Calculated properties

Q: What does r²SCAN with HSE06 band edges give for the vanadium self-interstitial in β-VAgO$_{3}$ (space group No. 8)?
A: The zero-phonon energy for electron capture at a centre of charge +3 is 1.63 eV, the reorganization energy for electron capture by the q = +3 defect is 0.33 eV, the avg. phonon energy (e⁻ capture at q = +3) is 76 meV, the photoluminescence peak energy for radiative recombination of a conduction-band electron with the defect in charge state +3 is 1.30 eV and the full width at half maximum of the emission band at room temperature for electron capture at charge +3 is 0.39 eV.

Q: What does DD-RSH-CAM give for Ti on Cd's site in wurtzite CdSe (space group P63mc)?
A: The ZPL for capture of a valence-band hole (initial charge state 0) is 1.53 eV, the reorganization energy for hole capture by the q = 0 defect is 0.39 eV, the average phonon energy for hole capture in charge state 0 is 23 meV, the peak emission energy E$_{em}$ for hole capture at charge 0 (if radiative) is 1.14 eV and the luminescence band width at room temperature for capture of a hole by the defect with charge 0 is 0.35 eV.

Q: What does HSE06 give for Cu at the In position (Cu$_{\mathrm{In}}$) in zinc-blende InP (space group No. 216) (remark: further charges may be stable)?
A: The ZPL for capture of a valence-band hole (initial charge state -2) is 0.71 eV.

Q: What does HSE06 give for substitutional Cr (Cr$_{\mathrm{Ge}}$) in alpha-Ge (remark: further charges may be stable)?
A: The zero-phonon energy for electron capture at a centre of charge 0 is 0.50 eV, the reorganization energy for electron capture by the q = 0 defect is 0.13 eV, the avg. phonon energy (e⁻ capture at q = 0) is 20 meV, the photoluminescence peak energy for radiative recombination of a conduction-band electron with the defect in charge state 0 is 0.37 eV and the full width at half maximum of the emission band at room temperature for electron capture at charge 0 is 0.20 eV.

Q: What does r²SCAN with HSE06 band edges give for interstitial B in cristobalite-type BAsO4 (space group I-4) (remark: further charges may be stable)?
A: The ZPL for capture of a valence-band hole (initial charge state 0) is 4.59 eV, the reorganization energy for hole capture by the q = 0 defect is 1.17 eV, the average phonon energy for hole capture in charge state 0 is 66 meV, the classical hole capture barrier (q = 0) is 2.49 eV, the peak emission energy E$_{em}$ for hole capture at charge 0 (if radiative) is 3.42 eV and the luminescence band width at room temperature for capture of a hole by the defect with charge 0 is 0.71 eV.

Q: What does r²SCAN with HSE06 band edges give for W at the As position (W$_{\mathrm{As}}$) in AuAsO$_{4}$ (space group No. 15)?
A: The ZPL for capture of a valence-band hole (initial charge state 0) is 2.35 eV, the reorganization energy for hole capture by the q = 0 defect is 0.30 eV, the average phonon energy for hole capture in charge state 0 is 79 meV, the peak emission energy E$_{em}$ for hole capture at charge 0 (if radiative) is 2.06 eV and the luminescence band width at room temperature for capture of a hole by the defect with charge 0 is 0.38 eV.

Task: estimate the r²SCAN with HSE06 band edges result for Nb at the Hf position (Nb$_{\mathrm{Hf}}$) in orthorhombic perovskite HfSrO$_{3}$ (space group No. 62) (remark: further charges may be stable).
Answer: ZPL for capture of a valence-band hole (initial charge state 0) 4.49 eV, reorganization energy for hole capture by the q = 0 defect 1.04 eV, average phonon energy for hole capture in charge state 0 83 meV, peak emission energy E$_{em}$ for hole capture at charge 0 (if radiative) 3.44 eV and luminescence band width at room temperature for capture of a hole by the defect with charge 0 0.72 eV

Task: estimate the HSE06 result for substitutional Se (Se$_{\mathrm{Si}}$) in Si-I (remark: further charges may be stable).
Answer: zero-phonon energy for electron capture at a centre of charge +2 0.67 eV, reorganization energy for electron capture by the q = +2 defect 0.08 eV, avg. phonon energy (e⁻ capture at q = +2) 42 meV, photoluminescence peak energy for radiative recombination of a conduction-band electron with the defect in charge state +2 0.59 eV and full width at half maximum of the emission band at room temperature for electron capture at charge +2 0.17 eV